Computed values

MgAg4Sn in Cmmm by DFT-r2SCAN => field gradient Vzz (Mg) -0.29 ×10²¹ V/m², field gradient's asymmetry (Mg) 0.47, quadrupole coupling size (Mg) 1.41 MHz, highest NQR line (Mg) 0.406 MHz, field gradient Vzz (Sn) 7.14 ×10²¹ V/m², field gradient's asymmetry (Sn) 0.02
VSi₂ in Fddd by DFT-r2SCAN => permittivity at 633 nm (ε1) 14, permittivity at 633 nm (ε2) 24
NiAg₂K₂Cl₆ in C2/m by DFT-HSE06 => theoretical band gap 3.73 eV
ZnSe₂O₅ in Pbcn by DFT-r2SCAN => electron mass (along c) 1.0 m_e, electron mass (along b) 1.2 m_e, electron mass (along a) 4.5 m_e